Simulation summary

According to HSE06 hybrid DFT, V_O near the Si2N2O/Si(001) interface (z = 1.8 Å into a-Si2N2O (z = 0 at interface 2), bonding neighbors: 2 Si) (remark: one site in one model; a lower state of another sort isn't counted; this method missed its lab check) has a transition level above valence band of amorphous Si2N2O (+1/0) of 2.28 eV and a transition level below conduction band of amorphous Si2N2O (+1/0) of 2.73 eV.